r2SCAN+rVV10 gives Pnnm CrB4(100) on I4/mmm SrGa4(112) a work of separation per unit area of 3.24 J/m2, a shortest distance across the interface of 2.21 Å and a contact potential difference of -0.00240 eV.
r2SCAN+rVV10 predicts that a MoP (10-10)/SrV2O6 (100) junction (remark: this method failed a lab check: work of separation) has a work of separation per unit area of 0.464 J/m2.
r2SCAN+rVV10 gives a Ti2GaN (10-11)/Al (100) junction a work of separation per unit area of 2.49 J/m2, a shortest distance across the interface of 2.08 Å and a contact potential difference of -0.371 eV.
r2SCAN+rVV10 gives a MoC (10-10)/CaIn2P2 (0001) junction (remark: this method failed a lab check: work of separation) a work of separation per unit area of 2.32 J/m2.
r2SCAN+rVV10 predicts that Sb(0001) on La2O3(0001) (A-type sesquioxide structure) (remark: this method failed a lab check: a work of adhesion's change between two substrates) has an interface separation energy of 0.320 J/m2, a work of adhesion (capped at twice the metal surface energy) of 0.325 J/m2 and a Young–Dupré contact angle of 85.4 degrees.
r2SCAN+rVV10 predicts that a ThNiSn (110)/CuAlSe2 (110) junction has a work of separation per unit area of 1.49 J/m2, a shortest distance across the interface of 2.30 Å and an interface dipole potential step ΔV of -1.36 eV.
r2SCAN+rVV10 gives a Sb2Te2Se (0001)/CaZnF4 (112) junction a work of separation per unit area of 0.271 J/m2, a shortest distance across the interface of 3.07 Å and an interface dipole potential step ΔV of -0.354 eV.
r2SCAN+rVV10 predicts that the Sb (0001)–ζ-Fe2N-structured V2C (110) interface has an interface separation energy of 2.57 J/m2, a work of adhesion (capped at twice the metal surface energy) of 0.601 J/m2, a Young–Dupré contact angle of 0 degrees and an equilibrium interfacial distance d0 of 1.29 Å.
r2SCAN+rVV10 gives Fm-3m Ag(100) on Fm-3m TaC(100) a work of separation per unit area of 1.61 J/m2, a shortest distance across the interface of 2.43 Å and a contact potential difference of 0.611 eV.
r2SCAN+rVV10 gives a PbTe (111)/Cs2Se3 (110) junction a work of separation per unit area of 0.408 J/m2, a shortest distance across the interface of 2.97 Å and an interface dipole potential step ΔV of 0.670 eV.
r2SCAN+rVV10 gives a TmTl (111)/InS (010) junction (remark: this method failed a lab check: work of separation) a work of separation per unit area of 2.19 J/m2.
r2SCAN+rVV10 predicts that a ZrGeO4 (001)/AlN (10-10) junction has a work of separation per unit area of 1.52 J/m2, a shortest distance across the interface of 1.76 Å and an interface dipole potential step ΔV of 0.127 eV.